We ran PBEsol + non-self-consistent spin-orbit coupling on rescaled r2SCAN geometries on an unsupported Ø 0.99 nm nanowire with [110] axial orientation, made of OsAl in No. 221 (24 atoms per unit cell, composition Al₁₂Os₁₂) (remark: partly reconstructed from the ideal cut) and found that its density of states at the Fermi level is 0.263 states/(eV atom).
We ran DFT (PBEsol) on randomly distributed substitutional Cu on Al sites in Al in No. 225 (25.0 defects per 100 lattice sites) and found that its density of states at the Fermi level is 0.34 states/(eV atom).
We ran RPBE on rescaled r2SCAN geometries on an isolated 1.9 nm thick (101̄0) slab of Pd₂Al₃ in No. 164 (16 atomic layers, symmetric Al termination) and found that its density of states at the Fermi level is 0.244 states/(eV atom).
We ran PBEsol on rescaled r2SCAN geometries on an unsupported Ø 1.16 nm nanowire with [21̄1̄0] axial orientation, made of Ti in No. 194 (18-atom repeat unit) (remark: partly reconstructed from the ideal cut; a lower magnetic state may have been missed; another spin state competes) and found that its density of states at the Fermi level is 1.48 states/(eV atom).